Calculated properties

| Compound | Space group | Case | Functional | Remark | Defect formation energy [eV] |
|---|---|---|---|---|---|
| CeAl2 | Fd-3m | neutral Ce-on-Al antisite, 24-atom cell, Al-rich | PBEsol | - | 3.04 |
| GeSi2C2Sn | I-4m2 | neutral C vacancy, 30-atom cell, from the pure elements | LDA | doubtful: it includes the strain energy of another functional's geometry | 0.01 |
| ordered Mg0.5Cd0.5Ga2O4 | F-43m | neutral Cd-on-Ga antisite defect, 28-site supercell, all Δμ = 0 relative to the elemental phases | PBEsol | - | 4.13 |
| bridgmanite (magnesium metasilicate) | Pnma | neutral Si monovacancy, 40-site supercell, all Δμ = 0 relative to the elemental phases | MACE-MPA-0 (machine-learned potential) | - | 11.95 |
| B6P (boron subphosphide) | R-3m | neutral B monovacancy (next to 5 B and 1 P), supercell size: 28 atoms, chemical potential limit: P-rich | SCAN | doubtful: it includes the strain energy of another functional's geometry | 4.85 |
| In2Ga2AlAs5 | R3m | neutral As-on-Ga antisite (site 2 of 2), 40-atom cell, from the pure elements | MACE-MPA-0 (machine-learned potential) | - | 1.59 |
| NaTiSi2O6 | C2/c | neutral O monovacancy (site 2 of 3), 40-site supercell, all Δμ = 0 relative to the elemental phases | PBE | doubtful | 5.57 |
| SiGe | Cm | neutral Si vacancy (next to 2 Ge and 2 Si), 30-atom cell, Ge-rich | LDA | - | 3.27 |
| NaCl-type sodium iodide | - | neutral Na monovacancy, supercell size: 32 atoms, chemical potential limit: Na-rich | PBEsol | - | 3.65 |
| In2AlSb3 | P3m1 | neutral In-on-Al antisite, 24-atom cell, from the pure elements | PET-OMat-S (machine-learned potential) | - | -0.02 |
| Cd3S2Se | P3m1 | neutral native S interstitial, 36-site supercell, all Δμ = 0 relative to the elemental phases | PBEsol+D3 | - | 1.19 |
| half-Heusler MgAuSn | - | neutral Sn monovacancy, 24-site supercell, all Δμ = 0 relative to the elemental phases | r²SCAN+rVV10 | doubtful: it includes the strain energy of another functional's geometry | 1.98 |
| MgCdHgZnTe4 | I-4 | neutral Cd vacancy, 32-atom cell, from the pure elements | PET-OMAD-S (machine-learned potential) | - | 2.18 |
| CdZnTe2 | R3m | neutral Te vacancy (next to 1 Cd and 3 Zn), 28-atom cell, from the pure elements | r2SCAN | - | 2.95 |
| α-ScHO2 | Pnma | neutral H monovacancy, 32-site supercell, all Δμ = 0 relative to the elemental phases | SevenNet-0 (machine-learned potential) | - | 2.38 |
| ordered TlSe0.125S0.5Te0.375 | Cmm2 | neutral Se-on-Te antisite defect (site 2 of 2), 32-site supercell, all Δμ = 0 relative to the elemental phases | PBEsol | - | -0.21 |